Calculated properties

With DFT-PBEsol, we obtain for SnSi7C5Ge3 [#6] (+1.5% (010) biaxial strain) an average DOS within approximately ±0.4 eV of the Fermi level of 0.201 states/eV per atom, a ΔE vs. the undeformed cell of 5.013 meV atom⁻¹ and a mean in-plane stress (negative in compression) of 3.877 GPa. Calculations on In6GaTe6Se [#160] (+2% (0001) biaxial strain) with DFT-PBEsol yield an average DOS within approximately ±0.4 eV of the Fermi level of 0.413 states/eV per atom and a mean in-plane stress (negative in compression) of 1.164 GPa. Calculations on ordered SnW0.5Mo0.5S4 [#25] ((100) biaxial strain, ε∥ = -4.5%, ε⊥ = 0) with r2SCAN+rVV10 yield an average DOS within approximately ±0.4 eV of the Fermi level of 0.301 states/eV per atom. With DFT-PBEsol, we obtain for ZnTe [Cmcm] (on the lattice of MnTe) (remark: doubtful) an average DOS within approximately ±0.4 eV of the Fermi level of 0.241 states/eV per atom. Calculations on HfMoGe2 [#71] with DFT-PBE yield an average DOS within approximately ±0.4 eV of the Fermi level of 0.532 states/eV per atom. Calculations on RbAg4In6 [#187] (at 8 gigapascals) with SCAN yield an average DOS within approximately ±0.4 eV of the Fermi level of 0.281 states/eV per atom. Calculations on Hf5C5O2 [#12] (cell parameters taken from Hf5N5O2) with AM05 yield an average DOS within approximately ±0.4 eV of the Fermi level of 0.221 states/eV per atom. With DFT-PBE, we obtain for Li3SbTe4 [#38] an average DOS within approximately ±0.4 eV of the Fermi level of 0.231 states/eV per atom and an energy relative to the ordered I-42m structure of -1.896 meV atom⁻¹. Calculations on BaFe2S3 [#63] (+4.5% [100]/[001] shear strain) with PW91 yield an average DOS within approximately ±0.4 eV of the Fermi level of 0.589 states/eV per atom. With DFT-PBEsol, we obtain for V3TaNb2C6 [#174] an average DOS within approximately ±0.4 eV of the Fermi level of 0.526 states/eV per atom. Calculations on Hf2ZrNbO8 [#115] (-1.5% uniaxial deformation along [110]) with DFT-PBE (remark: doubtful: the average over energy may be far from the value at the Fermi level itself, and can even change the other way) yield an average DOS within approximately ±0.4 eV of the Fermi level of 0.263 states/eV per atom. With DFT-PBE, we obtain for TaMo3Se8 [Imm2] (-0.5% biaxial strain in the (010) plane) (remark: doubtful) an average DOS within approximately ±0.4 eV of the Fermi level of 0.272 states/eV per atom. With vdW-DF-cx, we obtain for Ge2Sc2Te5 [P3m1] an average DOS within approximately ±0.4 eV of the Fermi level of 0.247 states/eV per atom and a total energy minus that of the P-3m1 configuration in which 29% of pairs are unlike of 6.488 meV atom⁻¹. Calculations on Ta3Al3C5 [#194] (-1% uniaxial deformation along [1-100]) with DFT-PBEsol yield an average DOS within approximately ±0.4 eV of the Fermi level of 0.255 states/eV per atom, a ΔE vs. the undeformed cell of 1.403 meV atom⁻¹ and a stress along the uniaxial loading direction (positive for tension) of -3.704 GPa. With PBE+D3(BJ), we obtain for NbWV2Se8 [#156] (at 6 gigapascals) an average DOS within approximately ±0.4 eV of the Fermi level of 0.456 states/eV per atom, a spin polarization near the Fermi level of -14.16 % and a maximum site-projected spin moment of 0.769 Bohr magnetons. Calculations on WVSe4 [#14] (ISPIN = 1) with DFT-PBEsol yield an average DOS within approximately ±0.4 eV of the Fermi level of 0.726 states/eV per atom and a total energy referenced to the ferromagnetically initialised calculation of 50.71 meV per V atom.